Simulation summary

| Crystal | System | Theory | Remark | Result |
|---|---|---|---|---|
| a 5-layer stack of WSe2 in AbA BcB AbA BcB CaC stacking | sites lettered from the bottom, anions in capitals | rev-vdW-DF2 with spin-orbit coupling | not checked against measurements | average electrostatic potential at the atoms of layer 2 relative to those of layer 1 (layers numbered from the bottom) -40.2 mV; average electrostatic potential at the atoms of layer 3 relative to those of layer 2 (layers numbered from the bottom) 49.2 mV; average electrostatic potential at the atoms of layer 4 relative to those of layer 3 (layers numbered from the bottom) -51.4 mV; average electrostatic potential at the atoms of layer 5 relative to those of layer 4 (layers numbered from the bottom) -61.3 mV |
| 4-layer stack of H-MoTe2 in AbA BcB CbC BaB stacking | atomic planes listed from the bottom, A/B/C for anions and a/b/c for cations | HSE06 on r2SCAN+rVV10 geometries | not checked against measurements | average electrostatic potential at the atoms of layer 2 relative to those of layer 1 (layers numbered from the bottom) -42.0 mV; average electrostatic potential at the atoms of layer 3 relative to those of layer 2 (layers numbered from the bottom) -2.0 mV; average electrostatic potential at the atoms of layer 4 relative to those of layer 3 (layers numbered from the bottom) -58.4 mV |
| 5-layer stack of InSe in AbbA BccB CaaC AbbA BccB stacking | atomic planes listed from the bottom, A/B/C for anions and a/b/c for cations | rev-vdW-DF2 with spin-orbit coupling | not checked against measurements | average electrostatic potential at the atoms of layer 2 relative to those of layer 1 (layers numbered from the bottom) 14.7 mV; average electrostatic potential at the atoms of layer 3 relative to those of layer 2 (layers numbered from the bottom) -2.0 mV; average electrostatic potential at the atoms of layer 4 relative to those of layer 3 (layers numbered from the bottom) -7.3 mV; average electrostatic potential at the atoms of layer 5 relative to those of layer 4 (layers numbered from the bottom) -28.3 mV |
| AbA CaC AcA CaC AbA polytype of 5-layer WS2 | atomic planes listed from the bottom, A/B/C for anions and a/b/c for cations | LDA | not checked against measurements | average electrostatic potential at the atoms of layer 2 relative to those of layer 1 (layers numbered from the bottom) 89.5 mV; average electrostatic potential at the atoms of layer 3 relative to those of layer 2 (layers numbered from the bottom) -0.1 mV; average electrostatic potential at the atoms of layer 4 relative to those of layer 3 (layers numbered from the bottom) 0.1 mV; average electrostatic potential at the atoms of layer 5 relative to those of layer 4 (layers numbered from the bottom) -89.5 mV |
| a stack of α-In2Se3-type In2S3 (fourfold side up), α-In2Se3-type In2S3 (fourfold side down) and α-In2Se3-type In2S3 (fourfold side down) (bottom to top) in AcBbA BaAcB AbBcA stacking | sites lettered from the bottom, anions in capitals | r2SCAN+rVV10 | not checked against measurements; rough, as the gap is nearly or fully closed | average electrostatic potential at the atoms of layer 2 relative to those of layer 1 (layers numbered from the bottom) 96.3 mV; net electron transfer from layer 1 to the overlying layer 2 -1.93 ×10¹² cm⁻²; average electrostatic potential at the atoms of layer 3 relative to those of layer 2 (layers numbered from the bottom) -1444.2 mV; net electron transfer from layer 2 to the overlying layer 3 -5.36 ×10¹² cm⁻² |
| a 3-layer stack of BN in Ab Bc Cb stacking | sites lettered from the bottom, anions in capitals | r2SCAN+rVV10 | not checked against measurements | average electrostatic potential at the atoms of layer 2 relative to those of layer 1 (layers numbered from the bottom) 139.3 mV; net electron transfer from layer 1 to the overlying layer 2 -3.26 ×10¹² cm⁻²; average electrostatic potential at the atoms of layer 3 relative to those of layer 2 (layers numbered from the bottom) -20.4 mV; net electron transfer from layer 2 to the overlying layer 3 0.16 ×10¹² cm⁻² |
| a 5-layer stack of MoS2 in AbA BaB AcA CbC BcB stacking | sites lettered from the bottom, anions in capitals | optB86b-vdW | not checked against measurements | average electrostatic potential at the atoms of layer 2 relative to those of layer 1 (layers numbered from the bottom) 7.9 mV; average electrostatic potential at the atoms of layer 3 relative to those of layer 2 (layers numbered from the bottom) -57.8 mV; average electrostatic potential at the atoms of layer 4 relative to those of layer 3 (layers numbered from the bottom) -59.3 mV; average electrostatic potential at the atoms of layer 5 relative to those of layer 4 (layers numbered from the bottom) -9.1 mV |
| an 8-layer stack of MoSe2 in AbA BcB CaC AbA BcB CaC AbA BcB stacking | sites lettered from the bottom, anions in capitals | rev-vdW-DF2 | not checked against measurements | average electrostatic potential at the atoms of layer 2 relative to those of layer 1 (layers numbered from the bottom) -43.8 mV; average electrostatic potential at the atoms of layer 3 relative to those of layer 2 (layers numbered from the bottom) -55.1 mV; average electrostatic potential at the atoms of layer 4 relative to those of layer 3 (layers numbered from the bottom) -55.0 mV; average electrostatic potential at the atoms of layer 5 relative to those of layer 4 (layers numbered from the bottom) -54.8 mV; average electrostatic potential at the atoms of layer 6 relative to those of layer 5 (layers numbered from the bottom) -54.9 mV; average electrostatic potential at the atoms of layer 7 relative to those of layer 6 (layers numbered from the bottom) -55.1 mV |